r²SCAN gives the (10-11) surface of Ti5In3 in P63/mcm a specific surface energy of 1.4 J m⁻². r2SCAN+rVV10 predicts that the (123) surface of MgCdI4 in I-4 has a specific surface energy of 0.3 J m⁻².